DFT results

crystal & symmetry & case & method & remark & surface energy [J/m^2] \\
\hline
CoB & I41/amd & (110) surface, 4.1 Å film & SOGGA & doubtful: it includes the strain energy of another functional's geometry & 2.68 \\
ScTaN2 & P63/mmc & (11-20) surface, 7.6 Å film & PBEsol & - & 3.17 \\
Cu6 Ni1(001) surface & C2/m, no. 12 & slab thickness = 22.5 Å & r2SCAN & doubtful: it includes the strain energy of another functional's geometry & 1.84 \\
Y4ScAs5 & I4/m & (100) surface, 9.0 Å film & HSE06 & doubtful: it includes the strain energy of another functional's geometry & 0.99 \\
Au4 Mg1 Ti1(101) surface & P4/mmm, no. 123 & slab thickness = 12.7 Å & HSE06 & doubtful: it includes the strain energy of another functional's geometry & 1.52 \\
C1 Sb1 Ti2(11$\bar{2}$0) surface & R$\bar{3}$m, no. 166 & slab thickness = 4.8 Å & LDA (VWN) & doubtful: it includes the strain energy of another functional's geometry & 2.19 \\
Ge1 Na1 Sb1(10$\bar{1}$0) surface & P6$_3$mc, no. 186 & slab thickness = 13.9 Å & WC & doubtful: it includes the strain energy of another functional's geometry & 0.64 \\
C1 Mo1 V1(11$\bar{2}$0) surface & P3m1, no. 156 & slab thickness = 7.4 Å & BEEF-vdW & doubtful: it includes the strain energy of another functional's geometry & 3.36 \\